First-principles data

polar orthorhombic Pca2_1 phase of ZrO$_2$ with 12.5% of its cations replaced by La plane by plane in adjacent planes normal to its a axis and 3.12% of its O sites vacant for charge compensation, crossing pathway (O through the cation planes, via Pbcm), uniform ferroelectric switching in a Zr$_{28}$La$_4$O$_{62}$ supercell at zero stress by r2SCAN+rVV10 (remark: this method missed its lab check; a more distorted form of the stress-free polar phase is lower; includes an atom's hop to another site; real films switch at far lower fields) -> intrinsic coercive field from the path's steepest slope (forward) 18.9 MV/cm, intrinsic coercive field from the path's steepest slope (backward) 13.3 MV/cm
bare GaN (10$\bar{1}$0) substrate, surface N atom (bonded to 3 Ga; level with the surface's top heavy atom; one of 6 alike) by r2SCAN+rVV10 -> shortest bond length N-Ga 1.81 Å, longest bond length N-Ga 1.88 Å
isolated O⁰–Tc⁰ atom pair, lowest state found, E(AB) − E(A) − E(B) by scalar-relativistic CCSD(T) (remark: not checked against measurements) -> interaction energy (1.3 Å apart) 0.944 eV, interaction energy (1.4 Å apart) -2.172 eV, interaction energy (1.5 Å apart) -3.626 eV
hydroxylated α-cristobalite SiO$_2$(101) with 4.9 single silanols per nm², reaction O-SiMe2(NMe2)* + H2O + H2O → O-SiMe2(OH)* + HNMe2 + H2O (co-reactant's ligand exchange; following O-H* + SiMe2(NMe2)2 → O-SiMe2(NMe2)* + HNMe2; the grafted Si is bonded to one O of the surface), 1.63 nm² surface cell by ωB97M-V//r2SCAN+rVV10 (remark: r2SCAN+rVV10 missed its lab check on barriers) -> activation barrier (from the adsorbed state) 0.71 eV, transition-state energy (relative to the separated reactants) -0.02 eV, reverse barrier (from the adsorbed products) 1.16 eV, overall barrier (largest rise from any state to a later one, desorption included) 0.91 eV
hydroxylated wurtzite ZnO(0001), with 5.6 bridging OH per nm², reaction Hf(NMe2)4 → Hf(NMe2)3* + NMe2* (with further changes of bonds; Hf(NMe2)4 = tetrakis(dimethylamido)hafnium), 1.08 nm² cell, gas at 10 Pa by transition-state theory on optB88-vdW//r2SCAN+rVV10 (remark: r2SCAN+rVV10 missed its lab check on sticking probabilities; crowded by its periodic images; other bonds change too; the polar slab has an unscreened field; the saddle may be that of another motion; with estimated vibrations) -> log10 of the reverse rate constant in s⁻¹ (250 °C) 2.4
CH$_3$CH$_2$OH* → CH$_2$CH$_2$OH* + H* on Ir(111) by RPBE//rev-vdW-DF2 (remark: not checked against measurements) -> reaction energy (each species adsorbed separately) 0.07 eV
Si(111):H (1 H per topmost Si), ordered monolayer of the alkene C12H7F17 (Si-H* + R-CH=CH2 → Si-CH2CH2R*, R = 1H,1H,2H,2H-perfluorodecyl) by BEEF-vdW on rev-vdW-DF2 geometries (remark: not checked against measurements; a small difference, which magnifies errors) -> reaction energy per added molecule (on going from 2.23 to 2.61 per nm², negative if favourable) -2.0 eV, reaction energy per added molecule (on going from 2.61 to 3.13 per nm², negative if favourable) -2.2 eV
aqueous-phase hydrolysis of the Si-O linkage by water in the Si(OH)F$_2$-OSi(OH)$_3$ cluster representing SiO$_2$, associative route in pure H₂O, 3 explicit waters in addition to the reactants by LC-ωPBE-D3(BJ)/SMD//B3LYP-D4 (remark: this method missed its lab check) -> Gibbs energy barrier at 25 °C (largest rise from the reactants or any minimum reached first) 42.3 kJ/mol, log10 of the Eyring rate per bond in s⁻¹ (25 °C, in pure water) 5.4
antipolar orthorhombic (Pbca) ZrO2 with Sc on 6.25% of the cation sites and compensating vacancies on 1.56% of the O sites, clamped to the polar phase's (001) plane at -1% biaxial strain, in its own lowest orientation, one quasi-random Zr30Sc2O63 cell by GGA-PBEsol (remark: not checked against measurements) -> shortest edge of the pseudocubic cell 4.999 Å, middle edge of the pseudocubic cell 5.107 Å, longest edge of the pseudocubic cell 5.194 Å
a-InGaZnO$_4$ cooled at a rate of 270 × 10¹² K/s, Ga atom (neighbours O at 1.81, 1.82, 1.84 and 1.93 Å; nearest metal Ga at 2.90 Å; 2.45 Å from the defect) at interstitial H (charge +1; as a hydroxyl; nearest metals Ga at 2.5 Å, Zn at 2.5 Å, Ga at 2.7 Å, Ga at 3.4 Å and In at 3.4 Å) by HSE06 ΔSCF on r2SCAN geometries (remark: not checked against measurements; a learned potential made the glass; without the cell's charged background, about 0.2 eV higher per unit of positive charge) -> core-level Ga 2p binding-energy shift (relative to its element's mean in the defect-free film) 0.56 eV
dissociative electron attachment to gas-phase As(OH)$_2$ producing As(OH)⁻ and OH by PBE0-D3(BJ)//ωB97X-D3(BJ) (remark: not checked against measurements) -> thermochemical threshold energy at 0 K 2.71 eV
nitrogen vacancy (V_N) in the vicinity of the Si$_4$O$_5$N$_2$/Si(001) interface, 0.6 Å into the Si from interface 1, at a site bonded to 3 Si, Fermi level at the VBM of Si, against N2 molecules by r²SCAN (remark: one site in one model; the carrier is trapped on other atoms nearby; not checked against measurements) -> formation energy (charge 0) 2.94 eV
rutile TiO$_2$, C at the O position (CO), using elemental reference phases for the atomic chemical potentials by rev-vdW-DF2 with HSE06 band edges (remark: an unsure finite-size correction; not checked against measurements) -> formation energy with Fermi level in mid gap 1.33 eV, most stable charge with Fermi level in mid gap 6 e
reaction Zr(N(CH3)2)4* → Zr(CH3NCH2)(N(CH3)2)3* + H* on Si-terminated ZrSi2(021) (axes c < a < b) by optB88-vdW//rev-vdW-DF2 (remark: the same calculation in rev-vdW-DF2 missed its lab check) -> activation barrier from the adsorbed reactant 1.05 eV, energy of the transition state relative to the gas-phase reactant -1.30 eV
Si-N bond breaking by HF + H$_3$O⁺ (aqueous, SiO_xN_y cluster model Si(OSiH$_3$)(NH$_2$)$_2$-NHSiH$_3$), explicit solvation by 3 extra waters, 1 molar etchant in preassociated form, associative channel by r2SCAN-D4/SMD//B3LYP-D4 (remark: this method missed its lab check; the change with temperature is unreliable; probably overstates the barrier, as another protonated group would leave first; ωB97M-V's Si-N barriers are far below those from measured etch rates) -> log10 of the Eyring rate per bond in s⁻¹ (80 °C, 1 mol/L of preassociated etchant) 9.5
Pd$_3$S in Cmcm, no. 63, relaxed using the r2SCAN functional, b the shortest axis and a the longest by PBEsol + Boltzmann transport with a constant mean free path (remark: not checked against measurements) -> transverse orbital magnetoresistance Δρ/ρ (averaged over three axes, with field times mean free path at 100 T nm) 3.4 %, transverse orbital magnetoresistance Δρ/ρ (averaged over three axes, with field times mean free path at 1000 T nm) 63 %, longitudinal orbital magnetoresistance Δρ/ρ (averaged over three axes, with field times mean free path at 100 T nm) 1.6 %, longitudinal orbital magnetoresistance Δρ/ρ (averaged over three axes, with field times mean free path at 1000 T nm) 27 %